monoclinic ordered Cs$_{0.5}$Rb$_{0.5}$OsO$_{4}$ [C2/m]; r²SCAN+rVV10; enthalpy of formation -1.33 eV per atom
tetragonal iron antimonide (Fe$_{2}$Sb) [I4/mmm]; DFT-r2SCAN; DOS at the Fermi level 0.43 per eV per atom
monoclinic sodium dysprosium bismuth sulfide (Na$_{3}$DyBi$_{2}$S$_{6}$) [C2/m]; DFT-r2SCAN; nearest-neighbour Dy–S distance 2.76 Å; nearest-neighbour Bi–S distance 2.82 Å; nearest-neighbour Na–S distance 2.90 Å
orthorhombic Hf-Zn compound Hf$_{2}$Zn$_{3}$ [Cmcm]; DFT-r2SCAN; calculated band gap 0.00 eV